CsBaCrF6 (space group No. 156) | r²SCAN+U (remark: the magnetic order is undecided) | maximum local moment m_max: 2.40 μ_B | saturation magnetisation μ_0M_s: 0.25 T | E(lowest non-FM order) − E(FM): 0.0 meV per magnetic atom
NaOsO3 (space group No. 167) | a study of an altermagnet's splitting in HSE06 (with r²SCAN's k-mesh correction) | mean altermagnetic spin-splitting energy calculated with the HSE06 hybrid functional: 0.054 eV
Ba2Mg(CO3)2(C2O4) (space group No. 2) | PBE0 | volume per atom: 13.0 Å^3/atom
LaFeTh2O6 (space group R-3m) | r²SCAN+U | mass per unit volume: 7.79 g/cm³ | energy relative to competing phases: 134 meV/atom
NaSrAlH6 (space group F-43m) | r²SCANh | calculated energy band gap: 3.79 eV
LaBe13 (space group No. 226) | r²SCAN+rVV10 | volume per atom: 10.0 Å^3/atom
AlOCl (space group No. 29) | HSE06 | calculated direct band gap: 5.61 eV
AuGeP (space group No. 160) | r²SCAN+rVV10 | E_form: -0.09 eV atom⁻¹
MgMn2Te3 (space group No. 193) | a study of an altermagnet's splitting in HSE06 (with r²SCAN+rVV10's k-mesh correction) (remark: from a coarse k-mesh) | mean altermagnetic spin-splitting energy calculated with the HSE06 hybrid functional: 0.128 eV
TaWOs6 (space group No. 194) | PBE | mass per unit volume: 20.94 g/cm³ | energy relative to competing phases: 19 meV/atom | cohesive energy (E_coh): 8.45 eV atom⁻¹ | DOS at the Fermi level: 0.92 per eV per atom
M'-type EuTaO4, U: 5, valence: 3 | r²SCAN+U, with Eu³⁺ and U = 5 eV | top of the occupied 4f states (r2SCAN+U): -3.4 eV | position of the lowest unoccupied 4f level (r2SCAN+U): 2.3 eV
Ti3TaP4 (space group P3m1) | r2SCAN | net magnetic moment μ: 0.00 μ_B/atom
Pu2RuSi3 (space group No. 69) | r2SCAN | volume per atom: 19.3 Å^3/atom
Eu2AlTaO6 (space group No. 87) | PBE | E_form: -3.02 eV atom⁻¹
Ti6O (space group C2/m) | PBE | E_form: -0.76 eV atom⁻¹
EuAuGe (space group No. 155) | r2SCAN | maximum local moment m_max: 6.75 μ_B | saturation magnetisation μ_0M_s: 1.16 T | magnitude of the spin polarization at the Fermi level: 83 % | E(lowest non-FM order) − E(FM): 0.0 meV per magnetic atom
Fe4Co3Al (space group No. 166) | r2SCAN | mass per unit volume: 7.69 g/cm³ | energy relative to competing phases: 34 meV/atom | cohesive energy (E_coh): 4.78 eV atom⁻¹ | DOS at the Fermi level: 0.32 per eV per atom
Cs4CaCr3Cl12 (space group Im-3) | r2SCAN | volume per atom: 27.6 Å^3/atom
Li4NCl (space group R-3m) | r²SCANh | net magnetic moment μ: 0.00 μ_B/atom
Tl3MnFeS4 (space group Cmm2) | r2SCAN | calculated energy band gap: 0.54 eV
rhombohedral KIO3 | HSE06 | calculated direct band gap: 3.63 eV [lab value: KIO3 (P1): optical gap 4.02 eV (single crystal, 298 K, optical absorption edge)]
FeCl3 (space group No. 2) | r²SCAN+rVV10 | maximum local moment m_max: 3.92 μ_B | saturation magnetisation μ_0M_s: 0.00 T | E(lowest non-FM order) − E(FM): -43 meV per magnetic atom [lab value: FeCl3 (R-3): ordered moment 4.3 μB (for Fe, 4.2 K)]
Ti3Co4Rh2Sn3 (space group No. 139) | r2SCAN | volume per atom: 14.6 Å^3/atom
Rb2CuP3S9 (space group P-1) | HSEsol | calculated energy band gap: 3.21 eV